Calculated properties

crystal, space group, functional, result
RbMnPO₄, "P2₁, No. 4", r2SCAN+U, hole effective mass along the b axis 1.6 mₑ
KB₃N₂H₁₂, "Cmcm, No. 63", DFT-r2SCAN, effective hole mass parallel to a 1.2 mₑ; hole effective mass along the b axis 1.5 mₑ
Mn₁₅CrO₃₂, "C2/m, No. 12", r2SCAN+U, hole effective mass along a direction 8° from [10−1] 15 mₑ; hole effective mass along the b axis 23 mₑ; hole effective mass along a direction 2° from [101] 27 mₑ
Rb₂Al₂P₂S₉, "Pmn2₁, No. 31", r2SCAN+rVV10, hole effective mass along the b axis 1.1 mₑ; c-axis hole effective mass 4.3 mₑ; effective hole mass parallel to a 9.1 mₑ